Simulation summary

monoclinic CsICl₄ in C2/c by r2SCAN+rVV10 → distance to the next valence band 0.02 eV